In5GaAlSb7 [R3m] was studied in r²SCAN, where its calculated energy gap equals 0.0 eV.
InF<sub>3</sub> [R-3c] (-3% biaxial strain in the (0001) plane, other dimensions held) was studied in r²SCAN (remark: doubtful), where its hole effective mass (harmonic mean over directions) equals 3.308 m0.
Al<sub>2</sub>Ni<sub>3</sub>PdHf<sub>2</sub> [P3m1] was studied in PBEsol+DMFT, where its calculated energy gap equals 0.0 eV.
Within vdW-DF2, CaRhFeP2 [I-4m2] (remark: doubtful: it relaxed to a cell whose proportions differ from the given one's by over 8%) is found to have a formation energy per atom of -0.7 eV per atom.